Simulation summary

La2Si3 in Fmmm, #69 by DFT (r2SCAN) → magnetic moment per atom 0.00 Bohr magnetons per atom
DyF6K3 in P6_3/mmc, #194 by DFT (r2SCAN) (remark: 4f moments left out) → magnetic moment per atom 0.00 Bohr magnetons per atom
ZnSnBi2 in I-42d by r2SCAN+rVV10 → magnetic moment per atom 0.00 Bohr magnetons per atom
MnNi10V4 in Immm, #71 by DFT (r2SCAN) → magnetic moment per atom 0.00 Bohr magnetons per atom